[HSE06] aluminum orthophosphate (space group P6222): lattice constant a = 5.118 angstrom, c-axis length = 11.26 angstrom, density ρ = 2.378 g/cm^3, average nearest-neighbor distance ⟨dNN⟩ = 1.553 angstrom; vs expt.: a = 5.029, c = 11.05 Å (high-quartz, high-temperature form); AlPO4 (phase not stated): density 2.56 g/cm³ (296 K)
[HSE06] LaSm3N4 (space group Pm-3m), -2.4% uniaxial strain along [110]: magnetic moment per atom = 1.88 μB/atom
[MACE-MPA-0 (machine-learned potential)] ditungsten nitride (space group P-31m), on the lattice of Cr2N: incompressibility = 890 GPa
[vdW-DF3-opt1] minium (lead tetroxide), -3.6% uniaxial strain along [110]: computed bandgap energy = 1.12 eV; vs expt.: Pb3O4 (P42/mbc): band gap 2.1 eV (n-type)
[r²SCAN+SOC] NiCu (space group Pm-3m): near-Fermi-level density of states (DOS, window half-width ≈ 0.2 eV) = 1.393 states/eV per atom, maximum local spin moment = 0.223 μ_B, maximum absolute local orbital moment = 0.032 μ_B
[PBEsol] Cu2HgGeSe3Te (space group Cm), +3.6% uniaxial strain along [010]: near-Fermi-level density of states (DOS, window half-width ≈ 0.2 eV) = 0.087 states/eV per atom, strain-induced change in total energy = 5.461 meV/atom, uniaxial tensile stress (negative in compression) = 2.015 GPa
[PBEsol] Sc4BiSe3 (space group Pmmm), -1.2% uniaxial strain along [010]: mean atomic volume = 21.1 Å³/atom
[r²SCAN+rVV10] NaCuCdS2 (space group P3m1), at 1.5 GPa: computed bandgap energy = 0.54 eV
[SevenNet-l3i5 (machine-learned potential)] Ba3ZnP2O (space group P4/mmm): enthalpy of formation = -1.29 eV/atom
[r2SCAN] SnS2, sheet, +2% biaxial strain in its plane: average nearest-neighbor distance ⟨dNN⟩ = 2.595 angstrom, height difference Δz between the highest and lowest atoms = 2.874 angstrom, shortest bond length from S to its first coordination sphere = 2.595 angstrom, longest S–neighbour distance in the first coordination sphere = 2.595 angstrom
[LDA] C11b niobium disilicide: near-Fermi-level density of states (DOS, window half-width ≈ 0.2 eV) = 0.315 states/eV per atom, average Fermi velocity = 6.768 10⁵ m/s, relative total energy (P6422 phase taken as zero) = 108.4 meV/atom
[HSE06+D3] O1-nickel dioxide (space group P-3m1), -1.5% uniaxial strain along [0001]: computed smallest valence-to-conduction band gap at the same k-point = 2.793 eV